rev-vdW-DF2//r2SCAN+rVV10 gives the reaction Hf(NMe2)4 → C8H23HfN4* + H* (by C-H scission; Hf(NMe2)4 = tetrakis(dimethylamido)hafnium) at a full inhibitor layer of (3-aminopropyl)triethoxysilane (bound by APTES → SiC7H18NO2* + C2H5O*; 1.3 per nm²), less one molecule per cell, on bare W(110) surface (1.48 nm² supercell) (remark: not checked against measurements; an unconfirmed saddle) a transition-state energy relative to the separated reactants of -1.44 eV, a reaction barrier from the adsorbed state of 0.58 eV and a transition-state energy difference between the inhibited and uninhibited surfaces (inhibited − uninhibited, each at its best site) of 1.59 eV.

transition-state theory on r2SCAN+rVV10 gives the reaction Ir(MeCp)(chd) → C12H14Ir* + H* (by C-H scission; Ir(MeCp)(chd) = (1,3-cyclohexadiene)(methylcyclopentadienyl)iridium) at a full inhibitor layer of aniline (bound by aniline → C6H6N* + ½ H2; 5.4 per nm²) on bare Cu(111) (1.48 nm² cell, gas at 10 Pa) (remark: not checked against measurements; a surface atom is drawn up, over an unknown barrier; from a constrained structure, not a true saddle; with estimated vibrations) a kB T² d ln k/dT for the reaction from the adsorbed state at 250 °C of 2.85 eV, a log10(ν / s⁻¹) of the reaction out of the adsorbed state at 250 °C of 13.5, a log10 of the first-order rate constant for reaction of the adsorbed species, in s⁻¹, at 250 °C of -13.9 and a log10 of the probability of reaction per gas-surface collision at 250 °C of -28.4.

r2SCAN+rVV10 predicts that the reaction SiH2(NEt2)2 → C8H21N2Si* + H* (by C-H scission; SiH2(NEt2)2 = bis(diethylamino)silane) at a full inhibitor layer of butanethiol (bound by BuSH → C4H9S* + ½ H2; 5.7 per nm²), less one molecule per cell, on bare Ru(0001) surface (1.57 nm² supercell) (remark: not checked against measurements; an unconfirmed saddle) has a transition-state energy relative to the separated reactants of 0.58 eV, a reaction barrier from the adsorbed state of 1.21 eV and a transition-state energy difference between the inhibited and uninhibited surfaces (inhibited − uninhibited, each at its best site) of 4.24 eV.

r2SCAN+rVV10 gives bis(cyclopentadienyl)nickel adsorbed on a full inhibitor layer of (dimethylamino)trimethylsilane (bound by SiMe3(NMe2) + H* → SiC3H9* + C2H7N; 0.7 per nm²) on methylated amorphous SiO2 (a model of SiOCH), with 2.8 Si-CH3 and 1.4 OH per nm² (1.45 nm² cell) (remark: one patch of a glass that a learned potential made; the slab may have a lower form) a shortest H–O distance between the molecule and the surface (H in the molecule, O in the surface) of 2.41 Å, a z(Ni, precursor) − z(top heavy atom, undisturbed layer) of 0.3 Å and a total Bader charge of the adsorbed molecule of 0.01 e.

transition-state theory on HSE06-D3(BJ)//r2SCAN+rVV10 predicts that the reaction O-H* + HfCp(OMe)3 → O-Hf(OMe)3* + CpH (HfCp(OMe)3 = (cyclopentadienyl)trimethoxohafnium) at a full inhibitor layer of aniline (bound by aniline + OH* → C6H6N* + H2O; 4.2 per nm²) on amorphous HfO2 with 6.7×10¹⁴ OH/cm² (surface cell area 1.19 nm², p = 10 Pa) (remark: not checked against measurements; from a constrained structure, not a true saddle; one patch of a glass that a learned potential made; with estimated vibrations) has a log10 of the first-order rate constant for reaction of the adsorbed species, in s⁻¹, at 250 °C of -29.4.

transition-state theory on rev-vdW-DF2//r2SCAN+rVV10 predicts that tricarbonyl(trimethylenemethane)ruthenium adsorbed on Si(100)-(2×1), with one NH2 and one H on each dimer, and every NH2 on the same side of the row (1.18 nm² cell) (remark: not checked against measurements) has a log10 of the rate constant for non-dissociative desorption in s⁻¹ at 150 °C of 12.8.

transition-state theory on r2SCAN+rVV10 gives the reaction MoCl5 → MoCl4* + Cl* at a full inhibitor layer of acetone (bound by acetone → C3H5O* + ½ H2; 3.4 per nm²) on TiN(100) (clean surface) (surface cell area 1.78 nm², p = 10 Pa) (remark: not checked against measurements; from a constrained structure, not a true saddle; with estimated vibrations) a lg(r_net / s⁻¹) per site, competing pathways excluded, T = 250 °C of 4.1, a lg(r_net / s⁻¹) per site, competing pathways excluded, T = 400 °C of 4.1 and a lg(r_net / s⁻¹) per site, competing pathways excluded, T = 550 °C of 3.9.

r2SCAN+rVV10 gives the reaction RuCp2 → Ru(C5H5)* + C5H5* (RuCp2 = bis(cyclopentadienyl)ruthenium) on Mo(110), with half a layer of O in threefold hollows (2×1) (1.12 nm² cell) (remark: not checked against measurements) a reaction energy from the separated reactants to the adsorbed products of -1.20 eV.